First-principles data

r2SCAN meta-GGA run on SrAgCu (P-6m2) finished: computed E_gap = 0.00 eV
r2SCAN meta-GGA run on AuSnSb (R3), Pt substituting for Au (site 1 of 3), 1 in 12 finished: energy of substitution = -0.89 eV
HSE06 hybrid DFT run on Cd1 Mg1 S1 Se1 (Pm), (010) surface, 14.6 Å film finished: E_vac − E_CBM = 3.71 eV
PET-OMat-S (machine-learned potential) run on Fe-Zn compound Fe₈Zn (I4/mmm) finished: formation energy per atom = 0.03 eV atom⁻¹
DFT (PBEsol) run on Rb₂NiCl₅ (rubidium nickel chloride) (I4mm) finished: GH = 6.87 GPa, VRH Young's modulus = 17.73 GPa, C11 = 21.82 GPa, C12 = 9.05 GPa, C13 = 11.25 GPa, C33 = 20.17 GPa
r2SCAN meta-GGA run on Li2RaGeSe4 (I-42m) finished: cell volume per atom = 26.9 Å³ per atom
PET-OMat-S (machine-learned potential) run on Sc-Fe-Al compound ScFe₈Al₃ (P3m1), neutral Sc_Al (next to 3 Al, 12 Fe and 1 Sc), 36-atom cell, from the pure elements finished: ΔEf = -0.38 eV
PET-OMAD-S (machine-learned potential) run on SrCa2Zn2Ga2 (R-3m) finished: GH = 22.25 GPa, VRH Young's modulus = 53.91 GPa, C11 = 88.66 GPa, C12 = 19.48 GPa, C13 = 22.65 GPa, C33 = 25.56 GPa
r2SCAN meta-GGA run on BaSrSnGe (barium strontium tin germanide) (C2) finished: N(E) within ~0.4 eV of EF = 0.362 states/eV per atom
r2SCAN+D3(BJ) run on As2 S1 Se2 (R-3m), 2D sheet, 2 layers finished: cleavage energy Ecl = 0.35 J/m2
DFT (PBEsol) run on Sr-Mg compound Sr₄Mg₃, (110)-cut slab, about 9 Å thick finished: work function = 2.77 eV
LDA (VWN) run on La-Pt-Zn compound La₂Pt₅Zn₅ (Pmmm), neutral V_La (next to 10 Pt and 8 Zn), 24-atom cell finished: N(E) within ~0.4 eV of EF = 0.428 states/eV per atom
HSE06 hybrid DFT run on Sc-Hf-Zn compound Sc₂HfZn₆ (P6/mmm), neutral Hf_Sc, 27-atom cell, from the pure elements (remark: doubtful: it includes the strain energy of another functional's geometry) finished: ΔEf = 0.43 eV
DFT (PBEsol) run on AuIn₂Sn₂Sb (gold indium tin antimonide) (R-3m), neutral Snᵢ, 24-atom cell (remark: doubtful: the cells may differ in a second way, such as a distortion that only some of them made, so their differences needn't come from the stated change) finished: N(E) within ~0.4 eV of EF = 0.434 states/eV per atom
r2SCAN+rVV10 run on Ir-Co-Ni compound Ir₆CoNi (C2/m), neutral V_Ir (next to 1 Co, 8 Ir and 3 Ni), 32-atom cell, from the pure elements (remark: doubtful: it includes the strain energy of another functional's geometry) finished: ΔEf = 2.25 eV
r2SCAN+D3(BJ) run on Re2 S1 Se1 Te2 (P-1) finished: unit-cell parameter a = 6.775 Å, unit cell dimension b = 6.812 Å, unit cell dimension c = 6.990 Å, ρ = 9.044 g/cm³, mean nearest-neighbor separation = 2.479 Å, mean layer spacing = 6.519 Å
SevenNet-l3i5 (machine-learned potential) run on CrMo₅Ge₂ (chromium molybdenum germanide) (P-4m2) finished: cell volume per atom = 14.8 Å³ per atom
DFT-LDA run on ordered In₀.₇₅Ga₀.₂₅Se (P-1), Cd_In (site 3 of 3), 1 in 12 (remark: doubtful: it includes the strain energy of another functional's geometry) finished: energy of substitution = 0.66 eV
PET-OMAD-S (machine-learned potential) run on Pd7InGe2 (I4/mmm) (remark: without LO-TO splitting) finished: highest-frequency Γ mode without LO–TO splitting = 245 cm-1
HSE06 hybrid DFT run on Mo-Ru-Ni compound MoRuNi, (010)-cut slab, about 8 Å thick (on the ordered crystal's own axes), with Cu for the outermost Ni finished: computed E_gap = 0.00 eV
r2SCAN meta-GGA run on PtNiAgAl3 (P3m1), (11-20) surface, 8.6 Å film finished: work function = 4.42 eV
AM05 run on BaSi2 (P4332) (remark: doubtful: the k-points may have missed a band edge, or a crossing of bands) finished: computed ε(lowest unoccupied) − ε(highest occupied) = 0.045 eV
PET-OMat-S (machine-learned potential) run on Ca-Au-Ga compound CaAuGa (Imm2), (100) surface, 4.5 Å film finished: γ_surf = 0.81 J/m2
r2SCAN meta-GGA run on Ca4 Ge1 Te5 (I4) finished: cell volume per atom = 31.9 Å³ per atom
DFT-LDA run on Rb-K-Na-Bi compound Rb₃KNa₂Bi₂ (P3m1), Te_Bi (site 1 of 2), 1 in 8 (remark: doubtful: it includes the strain energy of another functional's geometry) finished: energy of substitution = -0.92 eV
r2SCAN+SOC run on RbNa₂AuO₂ (rubidium sodium gold oxide) (Pnnm), (010) surface, 10.1 Å film (remark: doubtful: it includes the strain energy of another functional's geometry) finished: γ_surf = 0.50 J/m2
r2SCAN meta-GGA run on Ba-Ag-Ga-Al compound Ba₂Ag₃GaAl₄ (P-4m2), Cu_Ag (5-fold site), 16.7% Cu finished: unit-cell parameter a = 4.575 Å, average distance from the dopant site to its 5 nearest neighbors = 2.483 Å
DFT-LDA run on CaMgF₄ (calcium magnesium fluoride) (C2/c), (001) surface, 7.8 Å film (remark: doubtful: it includes the strain energy of another functional's geometry) finished: γ_surf = 0.85 J/m2
HSE06 hybrid DFT run on Cs2MgBr3Cl (Immm) finished: computed E_gap = 5.18 eV
mBEEF run on Al1 As1 Ga5 N5 (P3m1), Zn_Ga (site 1 of 5), 1 in 20 finished: computed ε(lowest unoccupied) − ε(highest occupied) = 0.000 eV
SCAN+rVV10 run on Ca-La-Au-Sn compound CaLaAuSn (F-43m), Pb_Sn, 1 in 8 finished: computed ε(lowest unoccupied) − ε(highest occupied) = 0.000 eV
HSE06 hybrid DFT run on LaAg2Sn2 (I4/mmm), (100) surface, 6.8 Å film (remark: doubtful: it includes the strain energy of another functional's geometry) finished: γ_surf = 1.05 J/m2